First-principles data

AM05 predicts that MgLaScZrO (space group Pmmm, #47) has a density of states within about 0.4 eV of the Fermi level of 0.787 states/eV per atom.

DFT-PBEsol gives Ta$_4$Pt (space group Fmmm, #69) a lowest optical phonon at the zone centre (negative if imaginary) of 44.43 cm⁻¹.

PET-OMat-S (machine-learned potential) gives BaCa3Sn2Bi2 (space group Fmmm) a highest zone-centre vibration of the computed cell of 161.8 cm⁻¹.

GW (G0W0@r2SCAN) gives aluminum monoxycarbide (space group R-3m, #166) (+2.25% biaxial strain in the (10-10) plane, other dimensions held) a calculated band gap of 1.85 eV.

DFT-PBEsol predicts that PtCuIn4 (space group I422) has a shear modulus (Hill average) of 26.68 GPa, a Young's modulus (Hill average) of 73.30 GPa, an elastic constant C11 of 143.8 GPa, an elastic constant C12 of 79.90 GPa, an elastic constant C13 of 74.38 GPa and an elastic constant C33 of 127.0 GPa.

DFT (LDA) predicts that Bi$_2$TlO$_4$F (space group C2/m, #12) has a volume of 14.2 Å³ per atom.

PET-OMAD-S (machine-learned potential) gives Zn4SeTe3 (space group I-42m) a bulk modulus of 52 GPa.

DFT-HSE06 gives CrMoPt4 (space group P4/mmm) a calculated band gap of 0.00 eV.

DFT-HSE06 gives ZrNbN$_2$ (space group P4/mmm, #123) (+1.12% shear strain between [110] and [001]) a lowest optical phonon at the zone centre (negative if imaginary) of 138.1 cm⁻¹.

DFT-HSE06 predicts that Ge$_3$S$_4$Te$_2$ (space group P-3m1, #164) has a density of states within about 0.2 eV of the Fermi level of 0.353 states/eV per atom.

DFT-r2SCAN gives ordered Mg$_{0.5}$Cd$_{0.5}$Te (space group R3m, #160) a lowest optical phonon at the zone centre (negative if imaginary) of 34.95 cm⁻¹.

DFT-HSE06 predicts that AgInGa$_4$S$_4$Se$_4$ (space group P-42m, #111) (+1.5% shear strain between [110] and [001]) has a calculated smallest direct gap of 1.673 eV, an energy relative to the unstrained cell of 0.327 meV/atom and a shear stress of 0.283 GPa.

DFT (LDA) gives ZrPdAg$_2$ (space group I4/mmm, #139) a calculated band gap of 0.00 eV.

DFT-HSE06 predicts that Ta2V (space group P4/nmm) (on the lattice of Ta2Mo) has a lowest optical phonon at the zone centre (negative if imaginary) of 45.63 cm⁻¹.

WC gives Y$_3$InN (space group Pm-3m, #221) a density of states within about 0.2 eV of the Fermi level of 0.380 states/eV per atom.

GFN1-xTB (tight binding) predicts that SnSi$_2$Ge$_3$ (space group Cm, #8) has an elastic Debye temperature of 318.6 K.

SG4 predicts that Ti$_2$W$_3$ (space group R-3m, #166) (+3% biaxial strain in the (0001) plane) has a lowest optical phonon at the zone centre (negative if imaginary) of 138.1 cm⁻¹.

MS0 gives ordered Na$_{0.5}$K$_{0.5}$In$_{0.5}$Ga$_{0.5}$F$_3$ (space group F-43m, #216) (+4.5% shear strain between [001] and [110]) a calculated band gap of 4.34 eV.

DFT-r2SCAN gives BaSrCaWO$_6$ (space group Cm, #8) a formation energy of -3.05 eV per atom.

DFT-PBEsol gives FeCuO (space group P4/nmm, #129) (remark: not the ground state) a density of 7.317 g/cm³.

DFT-r2SCAN predicts that SrAl2S4 (space group I422) (-0.8% biaxial strain in the (110) plane) (remark: without LO-TO splitting) has a highest zone-center phonon of 524 cm⁻¹.

Experimentally, SrP2O6 (amorphous) has a refractive index of 1.5614 (at 546 nm, metaphosphate glass). DFT-PBEsol predicts that strontium metaphosphate (space group C2/m, #12) has a mean electronic relative permittivity of 3.373 and a long-wavelength refractive index (mean over directions) of 1.837.

DFT-HSE06 predicts that HfZr3Nb2N6 (space group P-6m2) has a calculated band gap of 0.00 eV.

DFT-r2SCAN gives ordered Ba$_2$LaAl$_{0.5}$In$_{0.5}$O (space group I4/mmm, #139) a lowest optical phonon at the zone centre (negative if imaginary) of -56.42 cm⁻¹.